| formula | space group | case | functional | remark | result |
|---|---|---|---|---|---|
| rutile SnO2 | P42/mnm | Fe on Sn's site, charge 0, spin 2, about D2h symmetry, nucleus: Fe with 6 O at 1.91 to 2.06 Å, part of the defect and with the most spin | HSE06 | transition-metal guests' couplings missed their lab check; the orbital term is left out, and may be large | principal ⁵⁷Fe hyperfine value (smallest in size) -11.9 MHz; principal ⁵⁷Fe hyperfine value (middle in size) -20.0 MHz; principal ⁵⁷Fe hyperfine value (largest in size) -20.1 MHz; core-polarization part of the isotropic ⁵⁷Fe hyperfine coupling -32.7 MHz |
| InGaZnO<sub>4</sub> in a low-density amorphous state at 5.24 g/cm³ | - | Ga atom (neighbours O at 1.83, 1.84 and 1.86 Å; nearest metal Ga at 3.06 Å; 1.82 Å from the defect) with the most spin in its sphere at an O vacancy (charge +1; the missing O was bonded to 2 In and 1 Ga; nearest metals Ga at 1.8 Å, In at 2.3 Å, In at 2.4 Å, Ga at 3.2 Å and In at 3.4 Å) | r²SCAN | not checked against measurements; a learned potential made the glass; this method's Ga and In couplings were 30 to 70% too small in two measured radicals; the isotropic part lacks core polarization; this form is never the stable one in HSE06 | isotropic ⁶⁹Ga hyperfine coupling 2119 MHz; principal ⁶⁹Ga hyperfine value (smallest in size) 2051 MHz; principal ⁶⁹Ga hyperfine value (middle in size) 2054 MHz; principal ⁶⁹Ga hyperfine value (largest in size) 2251 MHz |